DFT results

According to DFT-PBEsol, an As-on-Se substitution in wurtzite zinc monoselenide (P6₃mc) (5.56% As doping) has a calculated widest gap near the Fermi level of 1.140 eV and a calculated gap between filled and empty levels of 0.000 eV. Measurements on undoped ZnSe (wurtzite, P63mc) find a band gap of 2.83 eV.

According to revPBE+D3(BJ), GaAl₂P₃ (C222) has a calculated widest gap near the Fermi level of 1.714 eV and a calculated gap between filled and empty levels of 1.714 eV.

According to hybrid DFT (HSE06), an atomically thin sheet of boron nitride has a calculated widest gap near the Fermi level of 5.714 eV and a calculated gap between filled and empty levels of 5.714 eV.

At the HSE06@PBE level, Cd₃SSeTe (Imm2) shows a calculated widest gap near the Fermi level of 1.226 eV and a calculated gap between filled and empty levels of 1.226 eV.